Simulation summary

MnPtF6 in R-3, +2% uniaxial strain along [11-20] by HISS => computed energy gap 4.95 eV
NaAgO2 in C2/c by AK13 => computed energy gap 1.62 eV
CsTlK2I4 in P2/m by MS-PBEl => computed energy gap 3.88 eV
Rb4ClBr3 in Pm-3m, uniaxial strain ∥ [110]: -2.4% by DD-RSH-CAM => computed energy gap 7.86 eV
CdAs2 (cadmium diarsenide) in P4_32_12 by HSE06 => computed energy gap 1.47 eV [expt.: CdAs2 (I4122): band gap = 1.0 eV (approximate value, crystalline)]
Ta6NiPt3 in Amm2, -1.5% biaxial strain in the (100) plane by PBEsol+DMFT => computed energy gap 0.00 eV
MnAl2 in P4/mmm by r2SCAN-L => computed energy gap 0.00 eV
CaYAgIn in F-43m by M06-SX => computed energy gap 0.00 eV
MgO in F-43m by HSE06 => computed energy gap 5.19 eV [expt.: MgO (rock-salt, Fm-3m): band gap = 7.8 eV (approximate)]
Lu2Ge2O7 (lutetium digermanate) in Fd-3m, lattice fixed to that of Lu2Si2O7 by PBEsol (remark: doubtful: two programs disagree under PBEsol) => computed energy gap 4.43 eV
SrZn3Ga in I4mm by HSE06 => computed energy gap 0.00 eV
K2Tl3InCl6 in C2, lattice fixed to that of K2Tl3InBr6 by HSE06 => computed energy gap 3.81 eV